HfTiPd2Cu2Al2 [P-4m2] was studied in r2SCAN, where its formation energy equals -0.6 eV/atom.

Y2ZnAl6 [No. 12] was studied in LDA, where its formation energy equals -0.4 eV/atom.

Within PET-MAD-S 1.6 (machine-learned potential), Zr2Sn [I4/mcm] is found to have a formation energy of -0.5 eV/atom.

CaLaLiS3 [No. 12] was studied in r2SCAN, where its formation energy equals -2.2 eV/atom.

GaAl3As2Sb2 [No. 115] was studied in PBEsol, where its formation energy equals -0.2 eV/atom.

Within PET-OMAD-S (machine-learned potential), Mg4S2SeTe [No. 8] is found to have a formation energy of -1.2 eV/atom.

Within BLYP, MoBr3 [No. 167] (remark: not the ground state; doubtful: a missing or small moment may come from starting with too little spin, or none) is found to have a formation energy of -0.6 eV/atom. In the lab, MoBr3 (phase not stated) shows a formation enthalpy of -284 kJ/mol (298 K).

Within vdW-DF3-opt2, Ge3Sn2Se4Te [No. 160] (remark: doubtful: it includes the strain energy of another functional's geometry) is found to have a formation energy of -0.3 eV/atom.